Computed values

Task: estimate the binary-encounter-Bethe (BEB) theory on Hartree-Fock orbitals with an ωB97M-V threshold result for gaseous Cr(CO)4(N2) (name: tetracarbonyl(dinitrogen)chromium) (remark: not checked against measurements; its ionization threshold is unsure).
Answer: total ionisation cross section σ_ion for 8 eV electrons 0.0314 Å², total ionisation cross section σ_ion for 10 eV electrons 0.417 Å², total ionisation cross section σ_ion for 12 eV electrons 0.948 Å², total ionisation cross section σ_ion for 15 eV electrons 1.64 Å², total ionisation cross section σ_ion for 20 eV electrons 3.62 Å² and total ionisation cross section σ_ion for 30 eV electrons 8.66 Å²